Calculated properties

| crystal | symmetry | system | theory | electronic DOS in a window of about ±0.4 eV centered on the Fermi energy [states/eV per atom] |
|---|---|---|---|---|
| La12AgAl3 | P4/mmm | neutral La vacancy (site 2 of 5), 32-atom cell | r²SCAN+rVV10+SOC | 1.221 |